Simulation summary

ωB97M-V//ωB97X-D3(BJ) gives the reaction TeOF4⁺(g) → TeF4(g) + O⁺(g) (remark: not checked against measurements) a dissociation energy at 0 K of 3.53 eV.